DFT results

- triclinic Mg-Ag-Ga compound MgAg₆Ga (P1̄, #2): r2SCAN average atomic basin volume of magnesium from Bader analysis 6.7 Å³, average atomic basin volume of silver from Bader analysis 20.1 Å³, average atomic basin volume of gallium from Bader analysis 16.8 Å³
- orthorhombic PtCuSb (platinum copper antimonide) (Cmce, #64): r2SCAN average atomic basin volume of platinum from Bader analysis 20.3 Å³, average atomic basin volume of copper from Bader analysis 12.2 Å³, average atomic basin volume of antimony from Bader analysis 20.3 Å³
- monoclinic Ni₃IrB₂ (nickel iridium boride) (C2/m, #12): r2SCAN average atomic basin volume of nickel from Bader analysis 10.2 Å³, average atomic basin volume of iridium from Bader analysis 16.1 Å³, average atomic basin volume of boron from Bader analysis 6.8 Å³
- monoclinic Cs-Rb-Cd-Pb compound Cs₃RbCd₂Pb₂ (Pm, #6): r2SCAN average atomic basin volume of cesium from Bader analysis 45.9 Å³, average atomic basin volume of rubidium from Bader analysis 36.2 Å³, average atomic basin volume of cadmium from Bader analysis 41.8 Å³, average atomic basin volume of lead from Bader analysis 58.7 Å³
- trigonal YAgSnCl₆ (yttrium silver tin chloride) (P3̄1c, #163): r2SCAN+rVV10 average atomic basin volume of silver from Bader analysis 19.1 Å³, average atomic basin volume of yttrium from Bader analysis 14.0 Å³, average atomic basin volume of tin from Bader analysis 22.3 Å³, average atomic basin volume of chlorine from Bader analysis 31.5 Å³
- silver hollandite (AgMn₄O₈): r2SCAN+U average atomic basin volume of silver from Bader analysis 19.4 Å³, average atomic basin volume of manganese from Bader analysis 6.9 Å³, average atomic basin volume of oxygen from Bader analysis 11.4 Å³
- cubic Li₆CaCl₈ (lithium calcium chloride) (Fm3̄m, #225): r2SCAN average atomic basin volume of lithium from Bader analysis 3.8 Å³, average atomic basin volume of calcium from Bader analysis 12.0 Å³, average atomic basin volume of chlorine from Bader analysis 31.3 Å³
- trigonal As2 K2 O6 Zr1 (P3̄m1, #164): r2SCAN average atomic basin volume of potassium from Bader analysis 18.5 Å³, average atomic basin volume of zirconium from Bader analysis 10.2 Å³, average atomic basin volume of arsenic from Bader analysis 21.6 Å³, average atomic basin volume of oxygen from Bader analysis 15.8 Å³
- MgAu6 (P4/mmm): r2SCAN average atomic basin volume of magnesium from Bader analysis 5.5 Å³, average atomic basin volume of gold from Bader analysis 21.0 Å³
- tetragonal La-Cu-Ag compound La₅Cu₂Ag (I4/mcm, #140): r2SCAN average atomic basin volume of lanthanum from Bader analysis 28.9 Å³, average atomic basin volume of copper from Bader analysis 25.0 Å³, average atomic basin volume of silver from Bader analysis 34.7 Å³
- rhombohedral Ca-Mg-Al compound Ca₂MgAl₃ (R3̄m, #166): r2SCAN average atomic basin volume of calcium from Bader analysis 15.4 Å³, average atomic basin volume of magnesium from Bader analysis 8.9 Å³, average atomic basin volume of aluminum from Bader analysis 32.0 Å³
- orthorhombic Sr-Ga-Al compound Sr₃Ga₃Al₈ (Immm, #71): r2SCAN average atomic basin volume of strontium from Bader analysis 18.9 Å³, average atomic basin volume of gallium from Bader analysis 25.1 Å³, average atomic basin volume of aluminum from Bader analysis 21.7 Å³
- tetragonal ScPaV₂O₈ (scandium protactinium vanadium oxide) (I4̄, #82): r2SCAN average atomic basin volume of scandium from Bader analysis 8.4 Å³, average atomic basin volume of protactinium from Bader analysis 14.4 Å³, average atomic basin volume of vanadium from Bader analysis 7.6 Å³, average atomic basin volume of oxygen from Bader analysis 12.0 Å³
- triclinic C₂₂H₁₈Cl₂N₂Pd (P1̄, #2): r2SCAN+rVV10 average atomic basin volume of nitrogen from Bader analysis 11.2 Å³, average atomic basin volume of hydrogen from Bader analysis 6.6 Å³, average atomic basin volume of palladium from Bader analysis 17.0 Å³, average atomic basin volume of carbon from Bader analysis 10.9 Å³, average atomic basin volume of chlorine from Bader analysis 30.6 Å³
- hexagonal La-Mg-Pd-Pt compound La₃Mg₃Pd₂Pt (P6̄2m, #189): r2SCAN average atomic basin volume of lanthanum from Bader analysis 24.4 Å³, average atomic basin volume of magnesium from Bader analysis 8.9 Å³, average atomic basin volume of palladium from Bader analysis 35.2 Å³, average atomic basin volume of platinum from Bader analysis 44.5 Å³
- TiSe2 (R-3m): r2SCAN+rVV10 average atomic basin volume of titanium from Bader analysis 9.5 Å³, average atomic basin volume of selenium from Bader analysis 29.3 Å³
- tetragonal Ca₂Rh₄SnSb₃ (calcium rhodium tin antimonide) (P4̄m2, #115): r2SCAN average atomic basin volume of calcium from Bader analysis 14.4 Å³, average atomic basin volume of rhodium from Bader analysis 22.4 Å³, average atomic basin volume of tin from Bader analysis 20.8 Å³, average atomic basin volume of antimony from Bader analysis 23.9 Å³
- orthorhombic Cd1 Cl2 I1 K1 (Cmcm, #63): r2SCAN+rVV10 average atomic basin volume of potassium from Bader analysis 21.3 Å³, average atomic basin volume of cadmium from Bader analysis 18.2 Å³, average atomic basin volume of iodine from Bader analysis 45.9 Å³, average atomic basin volume of chlorine from Bader analysis 33.0 Å³
- C16H30N2NiO10 (P-1): r2SCAN+rVV10 average atomic basin volume of nitrogen from Bader analysis 8.3 Å³, average atomic basin volume of hydrogen from Bader analysis 5.4 Å³, average atomic basin volume of nickel from Bader analysis 8.9 Å³, average atomic basin volume of carbon from Bader analysis 7.6 Å³, average atomic basin volume of oxygen from Bader analysis 15.7 Å³
- orthorhombic Sc-Ir-Ga compound ScIr₂Ga₃ (Cmcm, #63): r2SCAN average atomic basin volume of scandium from Bader analysis 11.7 Å³, average atomic basin volume of iridium from Bader analysis 21.8 Å³, average atomic basin volume of gallium from Bader analysis 14.7 Å³
- Ca2Cu4GeSb3 (P-4m2): r2SCAN average atomic basin volume of calcium from Bader analysis 14.6 Å³, average atomic basin volume of copper from Bader analysis 16.3 Å³, average atomic basin volume of germanium from Bader analysis 22.0 Å³, average atomic basin volume of antimony from Bader analysis 28.9 Å³
- BaPt(AsO4)2 (P-3): r2SCAN average atomic basin volume of barium from Bader analysis 24.8 Å³, average atomic basin volume of platinum from Bader analysis 12.1 Å³, average atomic basin volume of arsenic from Bader analysis 7.9 Å³, average atomic basin volume of oxygen from Bader analysis 14.4 Å³
- hexagonal Ta-Au compound TaAu₃ (P6̄m2, #187): r2SCAN average atomic basin volume of tantalum from Bader analysis 15.1 Å³, average atomic basin volume of gold from Bader analysis 18.5 Å³
- monoclinic Ba-In-Sn compound Ba₃In₂Sn₂ (C2/m, #12): r2SCAN average atomic basin volume of barium from Bader analysis 32.5 Å³, average atomic basin volume of indium from Bader analysis 37.9 Å³, average atomic basin volume of tin from Bader analysis 48.1 Å³
- Pd8Cu2Au3 (P2/m): r2SCAN average atomic basin volume of palladium from Bader analysis 15.9 Å³, average atomic basin volume of copper from Bader analysis 10.9 Å³, average atomic basin volume of gold from Bader analysis 17.2 Å³
- cubic La-Cd-In compound La₂CdIn (Fm3̄m, #225): r2SCAN average atomic basin volume of lanthanum from Bader analysis 26.8 Å³, average atomic basin volume of cadmium from Bader analysis 32.2 Å³, average atomic basin volume of indium from Bader analysis 37.6 Å³
- SrAg2As2 (I4/mmm): r2SCAN average atomic basin volume of strontium from Bader analysis 19.5 Å³, average atomic basin volume of silver from Bader analysis 20.5 Å³, average atomic basin volume of arsenic from Bader analysis 25.3 Å³
- Tl5TaSe6 (C2/m): r2SCAN+rVV10 average atomic basin volume of thallium from Bader analysis 27.8 Å³, average atomic basin volume of tantalum from Bader analysis 13.9 Å³, average atomic basin volume of selenium from Bader analysis 29.5 Å³
- tetragonal Ti-Nb-Al compound TiNbAl₂ (I4̄m2, #119): r2SCAN average atomic basin volume of titanium from Bader analysis 11.9 Å³, average atomic basin volume of niobium from Bader analysis 21.4 Å³, average atomic basin volume of aluminum from Bader analysis 16.2 Å³
- monoclinic C₆H₅N₅ (Cc, #9): r2SCAN+rVV10 average atomic basin volume of carbon from Bader analysis 9.4 Å³, average atomic basin volume of hydrogen from Bader analysis 4.9 Å³, average atomic basin volume of nitrogen from Bader analysis 13.7 Å³
- tetragonal Mg-Pd-Zn compound MgPdZn₂ (I4/mmm, #139): r2SCAN average atomic basin volume of magnesium from Bader analysis 5.4 Å³, average atomic basin volume of palladium from Bader analysis 22.0 Å³, average atomic basin volume of zinc from Bader analysis 15.8 Å³
- orthorhombic ordered Hf₀.₇₅Ti₀.₂₅Bi (Pmmn, #59): r2SCAN+rVV10 average atomic basin volume of hafnium from Bader analysis 18.5 Å³, average atomic basin volume of titanium from Bader analysis 14.0 Å³, average atomic basin volume of bismuth from Bader analysis 34.6 Å³